Computed values

the reaction SiH2Cl2* → SiHCl2* + H* on Si-terminated PtSi(011) (axes b < a < c) precovered with 3.8 CH2CHCH2 per nm² (lateral cell area: 1.58 nm²) was studied in rev-vdW-DF2 (remark: this method missed its lab check on clean surfaces' barriers), where its activation barrier from the adsorbed reactant equals 0.78 eV, its reverse activation barrier from the separately adsorbed products equals 1.34 eV and its energy of the transition state relative to the gas-phase reactant equals 0.36 eV.

Within PBEsol on r2SCAN+rVV10 geometries, perovskite BaTiO3 ((001) film clamped to the lattice of LaNiO3, space group P4mm, pseudocubic axes a ≤ b) (remark: not checked against measurements) is found to have a mean Born effective charge of O along a of -3.16 e, a mean Born effective charge of O along b of -3.16 e and a mean Born effective charge of O along c of -2.38 e.

A surface Si atom (bonded to O and 2 Si, and to O of the adsorbate; 1.4 Å below the adsorbate-free surface's top heavy atom) beside reacted MoO2Cl2 (split into Cl2MoO (on O) and O (on Si)) on Si(111), with one OH on each top Si atom (coverage 0.87 per nm²) was studied in r2SCAN on r2SCAN+rVV10 geometries (remark: an idealized termination; other products may be lower), where its Bader charge of Si (ground state) equals 1.43 e and its Bader charge of Si (with the core hole, counting its charge) equals 0.77 e.

Within r2SCAN+rVV10//rev-vdW-DF2, the reaction AlH2(EtCp)* → AlH2* + (EtCp)* on Al/Co-terminated CoAl(110) (remark: the same calculation in rev-vdW-DF2 missed its lab check; an adsorbate's ring lies on the surface, and has nearly left its metal; the saddle has no imaginary mode on a rigid slab; the energy of spin polarization is rev-vdW-DF2's; the slab's lower magnetic state isn't used) is found to have an activation barrier from the adsorbed reactant of 0.72 eV.